MnFeNi in Imm2, No. 44; MACE-MPA-0 (machine-learned potential); volume per atom 11.3 Å³/atom